[PBEsol] Ni lattice-matched in-plane to an Nb(110) substrate (remark: the same calculation in r2SCAN+rVV10 missed its lab check on wetting): film growth energy per atom for ML 1 with unstrained bulk metal as the reference (negative sign = wetting) = -0.08 eV, ΔE per atom for adding monolayer 2 from unstrained bulk metal = 0.70 eV, ΔE per atom for adding monolayer 3 from unstrained bulk metal = 0.42 eV, energy per unit area to cover the bare substrate with one monolayer taken from the bulk metal = -0.18 J/m^2, average energy per atom to desorb the whole first monolayer as free atoms = 5.54 eV, energy per atom to bury the first monolayer beneath the top substrate layer = 0.29 eV
[r²SCAN+rVV10] bare Mo(110), reaction Ru(EtCp)(dmpd) → Ru(dmpd)* + EtCp* (Ru(EtCp)(dmpd) = (2,4-dimethylpentadienyl)(ethylcyclopentadienyl)ruthenium), 1.12 nm² cell (remark: not checked against measurements): E(adsorbed products) − E(separated reactants) = -4.27 eV
[RPBE//rev-vdW-DF2] an adlayer of Me-amd on Al/Sc-terminated Al3Sc(111), 2.03 nm² cell, Me-amd: N,N'-dimethylacetamidinate (remark: not checked against measurements): adlayer formation energy per adsorbate at 3.4 nm⁻², from CH4(g), NH3(g) and H2(g) = 5.49 eV, adlayer formation energy per adsorbate at 3.9 nm⁻², from CH4(g), NH3(g) and H2(g) = 5.99 eV
[ωB97M-V/SMD//B3LYP-D4] aqueous Si(OH)2F-OSi(OH)3 + OH⁻ reaction (Si–O cleavage, SiO2 cluster model), 2 added explicit waters, c(etchant) = 1 mol/L, along the associative path (remark: this method missed its lab check): activation free energy at 25 °C (largest rise from the reactants or any earlier minimum) = 42.1 kJ mol⁻¹, log10(k_Eyring/s⁻¹) per bond at 25 °C with 1 mol/L etchant = 5.4
[B2GP-PLYP-D3(BJ)//ωB97X-D3(BJ)] gaseous Mo(NtBu), name: (tert-butylimido)molybdenum (remark: not checked against measurements; a ground state's spin is unsure; spin-contaminated): ionization energy without geometry relaxation = 6.03 eV, adiabatic ionization energy = 6.00 eV, vertical electron affinity EA_v = 0.27 eV, EA_ad = 0.62 eV
[PBE0-D3(BJ)//ωB97X-D3(BJ)] gas-phase ion-pair formation e⁻ + AlH2(SiMe3) → AlH(SiMe3)⁺ + H⁻ + e⁻ (remark: not checked against measurements): 0 K thermochemical limit for the reaction = 8.76 eV
[r²SCAN with semicore states] In-Ga-Zn oxide (amorphous, 3:1:1 metal atomic ratio), O atom (bonded to 3 In and 1 Zn at 2.03 to 2.32 Å), quenched, defect-free, sample ID 1 (remark: such values missed their lab check; a learned potential made the glass): oxygen-17 quadrupolar coupling C_Q = -2.31 MHz
[PBEsol on r²SCAN geometries] Y substituted at the Ta position in non-crystalline TaN, avg. over sites (remark: not checked against measurements; a learned potential made the glass): substitution energy with bulk Y and bulk Ta as reference states = -0.41 eV